| Crystal | Space group | Method | Enthalpy of formation [eV per atom] | lab value |
|---|---|---|---|---|
| Ga2TiO5 | C2/c | r²SCAN | -2.49 | - |
| Hg2MnF6 | C2/c | r²SCAN+U+rVV10 | -2.06 | - |
| VO2 | C2/c | r²SCAN | -2.60 | VO2 (P21/c): formation enthalpy = -714.1 kJ/mol (298 K) |
| sudburyite (PdSb) | P63/mmc | r²SCAN+rVV10 | -0.43 | - |
| OsReCN3 | P21 | r²SCAN | 0.53 | - |
| Y3CuO5 | P21/m | r²SCAN | -3.25 | - |
| Bi2CoO5 | P21/c | r²SCAN+U+rVV10 | -1.25 | - |
| Bi2VO4 | P2/m | r²SCAN+U+rVV10 | -1.62 | - |